Ir1 Mo4 Ni2 Rh1 (P4/mmm, #123) was studied in DFT-PBEsol (remark: without LO-TO splitting), where its highest-frequency Γ mode without LO–TO splitting equals 227 1/cm. Cd3 Se4 Te4 Zn5 (R3m, #160) was studied in Stillinger-Weber (force field) (remark: without LO-TO splitting), where its highest-frequency Γ mode without LO–TO splitting equals 310 1/cm. Within PET-OMat-S (machine-learned potential), MnCuSi2 (P21) (remark: without LO-TO splitting) is found to have a highest-frequency Γ mode without LO–TO splitting of 444 1/cm. Within SevenNet-l3i5 (machine-learned potential), Al2 Ta1 Zn1 (P4/mmm, #123) (remark: without LO-TO splitting) is found to have a highest-frequency Γ mode without LO–TO splitting of 323 1/cm. Within PET-OMAD-S (machine-learned potential), Ba2 Li3 Se2 Te2 (I4/mmm, #139) (remark: without LO-TO splitting) is found to have a highest-frequency Γ mode without LO–TO splitting of 522 1/cm. Within SevenNet-0 (machine-learned potential), Y3CoGaS7 (P63) (remark: without LO-TO splitting) is found to have a highest-frequency Γ mode without LO–TO splitting of 362 1/cm. NaGaS2 (I-42d) was studied in PET-OMAD-S (machine-learned potential) (remark: without LO-TO splitting), where its highest-frequency Γ mode without LO–TO splitting equals 366 1/cm. Ba3 N3 W1 (Cmcm, #63) was studied in MACE-MPA-0 (machine-learned potential) (remark: without LO-TO splitting), where its highest-frequency Γ mode without LO–TO splitting equals 718 1/cm. Co2 Ge4 Ni1 Pd1 (Pm, #6) was studied in MACE-MPA-0 (machine-learned potential) (remark: without LO-TO splitting), where its highest-frequency Γ mode without LO–TO splitting equals 254 1/cm. Within PET-MAD-S 1.6 (machine-learned potential), Cd2 Mg1 Te4 Zn1 (P-42m, #111) (remark: without LO-TO splitting) is found to have a highest-frequency Γ mode without LO–TO splitting of 255 1/cm. Ge1 N1 O2 Sc1 (Imma, #74) was studied in MACE-MPA-0 (machine-learned potential) (remark: without LO-TO splitting), where its highest-frequency Γ mode without LO–TO splitting equals 707 1/cm. Ga1 Pd2 (C2/m, #12) was studied in DFT-HSE06 (remark: without LO-TO splitting), where its highest-frequency Γ mode without LO–TO splitting equals 223 1/cm. ZnAu5P (P4/mmm) was studied in PET-OMat-S (machine-learned potential) (remark: without LO-TO splitting), where its highest-frequency Γ mode without LO–TO splitting equals 186 1/cm. Within DFT-PBEsol, Lu1 Rb1 Te2 (P6_3/mmc, #194) (remark: without LO-TO splitting) is found to have a highest-frequency Γ mode without LO–TO splitting of 156 1/cm. O3 U1 (P6/mmm, #191) was studied in PET-OMat-S (machine-learned potential) (remark: without LO-TO splitting), where its highest-frequency Γ mode without LO–TO splitting equals 609 1/cm. Within rVV10, C15H10O2 (P-1, #2) (at 0.5 GPa) (remark: doubtful: the cell isn't fully relaxed; without LO-TO splitting) is found to have a highest-frequency Γ mode without LO–TO splitting of 3151 1/cm.